DFT results

According to r2SCAN+rVV10, YCu3Sb3 in P63/m has an average volume per atom of 19.8 A^3/atom.
According to r²SCAN, Co2Si3 in Pcca has an average volume per atom of 11.7 A^3/atom.
At the r²SCAN level, Mn4Ir2Zn2C in P4/mmm shows an average volume per atom of 12.9 A^3/atom.
According to r²SCAN, Fe32AsSe8S23 in Cm has an average volume per atom of 20.2 A^3/atom.
At the r2SCAN+U level, BiVO3 in P21/c shows an average volume per atom of 12.0 A^3/atom.
At the r²SCAN level, BaZr3O4N2 in C2/m shows an average volume per atom of 17.8 A^3/atom.
According to r2SCAN+rVV10, Rb2Cr2Te2S in P2/m has an average volume per atom of 29.3 A^3/atom.
At the r2SCAN+rVV10 level, CuWNO6 in P-1 shows an average volume per atom of 16.0 A^3/atom.
At the r²SCAN level, Ir3Cu5 in P63/mmc shows an average volume per atom of 12.8 A^3/atom.
At the r2SCAN+rVV10 level, Y2ScNi2Bi5 in R-3m shows an average volume per atom of 25.6 A^3/atom.
At the r2SCAN+rVV10 level, ScC3Bi4 in P4/mmm shows an average volume per atom of 26.4 A^3/atom.
According to r²SCAN, PdNbO4 in I4/mcm has an average volume per atom of 10.4 A^3/atom.